r2SCAN meta-GGA predicts that Ca2MgIn5 (I4/mmm) (remark: metallic, and in good metals electrons carry most of the heat) has a ratio of bulk modulus to shear modulus of 1.40, a longitudinal acoustic velocity of 3.89 km s⁻¹, a shear-wave speed c_s of 2.35 km s⁻¹, a mean sound velocity v_m of 2.60 km s⁻¹, a Debye temp. of 263 K and a theoretical minimum κ_L of 0.55 W/(m·K).

r2SCAN meta-GGA gives Ag2YTbSe4 (No. 35) an electron mass parallel to the c-axis of 0.37 m₀, an electron effective mass along the a axis of 0.43 m₀ and an effective mass of electrons along the crystallographic b axis of 0.48 m₀.

r2SCAN meta-GGA predicts that strontium yttrate (SrY2O4) (No. 63) has a splitting of the top two valence bands of 0.04 eV.

r2SCAN+U shifted to the HSE06 gap gives Ca2CrVO6 (P21/c) a refractive index along the a axis at 589 nm of 2.90, a refractive index n_b at 589 nm of 2.92 and a refractive index n for 589 nm light polarised normal to (001) of 2.96.